Calculated properties

## AgNiPt4 (space group No. 123), (110) slab, 5.8 Å film
PBEsol+SOC results
remark: doubtful
density of states N(E) averaged over approximately E_F ± 0.2 eV: 1.461 states/eV per atom
largest local spin magnetic moment μ_spin: 0.454 μ_B
max. abs. orbital moment on a single atom: 0.063 μ_B

## LaY5N6 (space group C2/m)
PET-MAD-S 1.6 (machine-learned potential) results
K_0: 143 GPa

## Al3Pd2RhZr3 (space group No. 189)
DFT-PBEsol results
ΔE_f: -0.80 eV atom⁻¹

## Ag2InZn (space group No. 139), Cu on the Ag site, 1 in 16
DFT-r2SCAN results
unit-cell parameter a: 4.200 angstrom
cell parameter along the c axis: 7.973 angstrom
⟨d⟩ from the doped site to its 12 NNs: 2.861 angstrom
per-atom volume change ΔV/V_0: -1.110 %

## AgBi2Pd4Y (space group No. 123)
DFT (LDA) results
remark: doubtful: it includes the strain energy of another functional's geometry
YPd2Bi–AgPd2Bi mixing energy (P4/mmm endmembers as reference): -17.52 meV/atom

## rhodium (space group No. 166)
rev-vdW-DF2 results
density of states N(E) averaged over approximately E_F ± 0.2 eV: 1.500 states/eV per atom
mean magnitude of the group velocity on the Fermi surface: 4.084 10⁵ m/s

## Sc10Ge3As3 (space group P-62m), neutral Sc vacancy (next to 3 As, 2 Ge and 10 Sc), 32-atom cell, from the pure elements
PET-OMat-S (machine-learned potential) results
energy of formation: 2.24 eV

## Sc2Pt7RhIn6 (space group Pm)
PET-OMat-S (machine-learned potential) results
θ_D from elastic constants: 152.7 K